{"compound": "Nb1 W3", "space_group": "No. 225", "method": "r2SCAN+SOC", "density of electronic states g(E) within roughly 0.2 eV on either side of the Fermi level [states/eV per atom]": 0.377, "⟨v_F⟩ [10⁵ m/s]": 7.571}